Task: estimate the HSE result for the (11$\bar{2}$0) face of Al$_5$P$_2$AsSb$_2$ (No. 160) (4.1 Å thick film).
Answer: mean nearest-neighbour distance 2.399 angstrom, film thickness measured between the outermost atomic centers 3.021 angstrom and closest atom–atom distance 2.285 angstrom

Task: estimate the r²SCAN result for the (010) face of gallium tantalate (No. 33) (4.6 Å thick film).
Answer: mean nearest-neighbour distance 1.853 angstrom, film thickness measured between the outermost atomic centers 4.495 angstrom and closest atom–atom distance 1.818 angstrom

Q: What does HSE give for the (110) face of CdSiN$_2$ (No. 122) (13.5 Å thick film)?
A: The mean nearest-neighbour distance is 1.842 angstrom, the film thickness measured between the outermost atomic centers is 12.54 angstrom and the closest atom–atom distance is 1.640 angstrom.

Task: estimate the GGA-PBEsol result for a (110) film of TiV5 (about 14 Å thick ({211} on the underlying cubic axes), with Cr for the outermost V).
Answer: mean nearest-neighbour distance 2.375 angstrom, thickness d from the bottommost to the topmost atom 12.57 angstrom and d$_{NN}$ between a substituted site and the rest of the film 2.145 angstrom

Q: What does r²SCAN give for the (10$\bar{1}$0) face of Al$_3$PdIr$_2$Zr$_3$ (No. 189) (18.5 Å thick film)?
A: The mean nearest-neighbour distance is 2.642 angstrom, the film thickness measured between the outermost atomic centers is 17.00 angstrom and the closest atom–atom distance is 2.549 angstrom.

Task: estimate the GGA-PBEsol result for a thin film exposing the (001) face of Al$_4$Ag$_2$La$_3$ (~8 Å thick, indexed on the ordered crystal's axes, outermost Al replaced by Zn).
Answer: mean nearest-neighbour distance 2.827 angstrom, thickness d from the bottommost to the topmost atom 5.456 angstrom and d$_{NN}$ between a substituted site and the rest of the film 2.706 angstrom

Q: What does GGA-PBEsol give for the (110) face of Ni$_4$Pt$_5$Co (No. 123) (7.6 Å thick film)?
A: The mean nearest-neighbour distance is 2.545 angstrom, the film thickness measured between the outermost atomic centers is 5.635 angstrom and the closest atom–atom distance is 2.514 angstrom.

Task: estimate the r²SCAN result for the (110) surface of MgHfIr2 (P4/mmm) (4.5 Å film).
Answer: mean nearest-neighbour distance 2.649 angstrom, film thickness measured between the outermost atomic centers 2.483 angstrom and closest atom–atom distance 2.624 angstrom

Task: estimate the GGA-PBEsol result for the (110) face of dimanganese arsenide (No. 216) (9.7 Å thick film) (remark: doubtful).
Answer: mean nearest-neighbour distance 2.339 angstrom, film thickness measured between the outermost atomic centers 8.035 angstrom and closest atom–atom distance 2.257 angstrom

Q: What does r²SCAN give for the (10-10) surface of PtNi3 (R-3m) (5.3 Å film)?
A: The mean nearest-neighbour distance is 2.439 angstrom, the film thickness measured between the outermost atomic centers is 4.667 angstrom and the closest atom–atom distance is 2.379 angstrom.

Q: What does r²SCAN give for the (110) face of Pd$_4$TaMg$_3$ (No. 123) (6.2 Å thick film)?
A: The mean nearest-neighbour distance is 2.698 angstrom, the film thickness measured between the outermost atomic centers is 4.601 angstrom and the closest atom–atom distance is 2.652 angstrom.

Q: What does r²SCAN give for the (10$\bar{1}$0) face of PbZnYb (No. 186) (4.1 Å thick film)?
A: The mean nearest-neighbour distance is 2.797 angstrom, the film thickness measured between the outermost atomic centers is 2.774 angstrom and the closest atom–atom distance is 2.640 angstrom.

Task: estimate the r²SCAN result for the (110) surface of Ru2PtNiAl4 (P4/mmm) (10.6 Å film).
Answer: mean nearest-neighbour distance 2.518 angstrom, film thickness measured between the outermost atomic centers 8.606 angstrom and closest atom–atom distance 2.417 angstrom

Q: What does GGA-PBEsol give for the (001) face of β-antimony tetroxide (9.1 Å thick film)?
A: The mean nearest-neighbour distance is 1.977 angstrom, the film thickness measured between the outermost atomic centers is 8.908 angstrom and the closest atom–atom distance is 1.933 angstrom.

Q: What does r²SCAN give for the (11$\bar{2}$0) face of In$_2$Ti$_2$N (No. 166) (7.8 Å thick film)?
A: The mean nearest-neighbour distance is 2.350 angstrom, the film thickness measured between the outermost atomic centers is 6.595 angstrom and the closest atom–atom distance is 1.934 angstrom.

Task: estimate the r²SCAN result for the (100) surface of PtAu (Cmmm) (9.7 Å film).
Answer: mean nearest-neighbour distance 2.709 angstrom, film thickness measured between the outermost atomic centers 8.409 angstrom and closest atom–atom distance 2.635 angstrom

Q: What does GGA-PBEsol give for the (001) face of Zn$_2$Fe (No. 63) (12.6 Å thick film)?
A: The mean nearest-neighbour distance is 2.508 angstrom, the film thickness measured between the outermost atomic centers is 10.97 angstrom and the closest atom–atom distance is 2.375 angstrom.

Task: estimate the GGA-PBEsol result for the (11$\bar{2}$0) face of NiPdCo$_4$ (No. 187) (3.8 Å thick film).
Answer: mean nearest-neighbour distance 2.340 angstrom, film thickness measured between the outermost atomic centers 2.858 angstrom and closest atom–atom distance 2.245 angstrom

Q: What does r²SCAN give for the (100) surface of YPd3Au4 (Immm) (9.9 Å film)?
A: The mean nearest-neighbour distance is 2.821 angstrom, the film thickness measured between the outermost atomic centers is 8.074 angstrom and the closest atom–atom distance is 2.774 angstrom.

Task: estimate the GGA-PBEsol result for the (100) face of GaIn$_4$P$_4$As (No. 119) (4.1 Å thick film).
Answer: mean nearest-neighbour distance 2.446 angstrom, film thickness measured between the outermost atomic centers 3.262 angstrom and closest atom–atom distance 2.285 angstrom

Q: What does GGA-PBEsol give for a (010) film of Pd6AuZn2 (about 11 Å thick ({001} on the underlying tetragonal axes), with Ni for the outermost Pd)?
A: The mean nearest-neighbour distance is 2.476 angstrom, the thickness d from the bottommost to the topmost atom is 8.674 angstrom and the d$_{NN}$ between a substituted site and the rest of the film is 2.384 angstrom.

Q: What does r²SCAN give for the (100) surface of NbSiSb (P4/nmm) (3.6 Å film)?
A: The mean nearest-neighbour distance is 2.586 angstrom, the film thickness measured between the outermost atomic centers is 2.003 angstrom and the closest atom–atom distance is 2.416 angstrom.

Q: What does r²SCAN give for the (10$\bar{1}$0) face of AlIn$_2$PAs$_2$ (No. 164) (6.7 Å thick film)?
A: The mean nearest-neighbour distance is 2.598 angstrom, the film thickness measured between the outermost atomic centers is 6.904 angstrom and the closest atom–atom distance is 2.511 angstrom.

Q: What does r²SCAN give for the (100) face of AuPdSrAs$_2$ (No. 129) (6.7 Å thick film)?
A: The mean nearest-neighbour distance is 2.674 angstrom, the film thickness measured between the outermost atomic centers is 4.989 angstrom and the closest atom–atom distance is 2.455 angstrom.

Task: estimate the GGA-PBEsol result for the (100) face of Ni$_4$Pd (No. 139) (8.9 Å thick film).
Answer: mean nearest-neighbour distance 2.415 angstrom, film thickness measured between the outermost atomic centers 7.827 angstrom and closest atom–atom distance 2.350 angstrom

Q: What does r²SCAN give for the (110) face of Al$_5$NiRh$_2$Ru$_2$ (No. 99) (4.2 Å thick film)?
A: The mean nearest-neighbour distance is 2.496 angstrom, the film thickness measured between the outermost atomic centers is 2.113 angstrom and the closest atom–atom distance is 2.436 angstrom.

Task: estimate the r²SCAN result for the (100) face of Pd$_3$W (No. 139) (7.7 Å thick film).
Answer: mean nearest-neighbour distance 2.607 angstrom, film thickness measured between the outermost atomic centers 5.863 angstrom and closest atom–atom distance 2.570 angstrom

Task: estimate the GGA-PBEsol result for the (100) face of Co$_2$CaBP (No. 107) (5.4 Å thick film).
Answer: mean nearest-neighbour distance 2.174 angstrom, film thickness measured between the outermost atomic centers 4.246 angstrom and closest atom–atom distance 1.899 angstrom

Q: What does r²SCAN give for the (11$\bar{2}$0) face of In$_2$V$_3$HfC$_2$ (No. 156) (6.1 Å thick film)?
A: The mean nearest-neighbour distance is 2.200 angstrom, the film thickness measured between the outermost atomic centers is 4.980 angstrom and the closest atom–atom distance is 1.882 angstrom.

Q: What does r²SCAN give for the (010) surface of Mg5Rh6Si (Cmmm) (19.3 Å film)?
A: The mean nearest-neighbour distance is 2.559 angstrom, the film thickness measured between the outermost atomic centers is 17.77 angstrom and the closest atom–atom distance is 2.430 angstrom.

Task: estimate the r²SCAN result for the (100) surface of Zr2Ti2BiSb (I4mm) (7.9 Å film).
Answer: mean nearest-neighbour distance 2.867 angstrom, film thickness measured between the outermost atomic centers 6.886 angstrom and closest atom–atom distance 2.693 angstrom

Task: estimate the GGA-PBEsol result for the (100) face of Os$_2$ErSi$_2$ (No. 139) (6.2 Å thick film).
Answer: mean nearest-neighbour distance 2.507 angstrom, film thickness measured between the outermost atomic centers 4.236 angstrom and closest atom–atom distance 2.319 angstrom